Calculated properties

amorphous HfO$_{2}$ bearing 6.7 OH groups per square nanometer, surface Hf atom (bonded to 6 O, and to O of the adsorbate; 3.2 Å below the adsorbate-free surface's top heavy atom) beside intact adsorbed HCOOH, surface coverage 0.84 nm⁻² / PBEsol ΔSCF on r2SCAN+rVV10 geometries (remark: its lab check passed, but had no case like this; one small patch, and a learned potential made the glass; at best metastable, as a reacted form is lower; less sure for a transition metal in a compound) / core-level Hf 4f7/2 binding-energy shift (relative to the substrate's own line) 0.38 eV